First-principles data

Q: What does AM05 give for β-Si3N4 in P63/m (+0.75% uniaxial strain along [0001])?
A: The computed VBM–CBM gap is 4.0 eV.
Measurements on unstrained Si3N4 (amorphous) find a band gap of 5.0 eV (stoichiometric).